DFT results

Cd1 Dy2 Pd2(100) surface (P4/mbm), 3.8 Å thin film by PBEsol+SOC => surface energy γ 1.22 J/m²
O6 Ra2 Sn1 Zr1 (Fm-3m), Ra-site Rb (Rb_Ra), 1 out of 8 by r2SCAN => lattice constant a 8.414 Å, average distance from the impurity site to the 12 nearest atoms 3.013 Å, relative variation of the volume per atom -0.192 %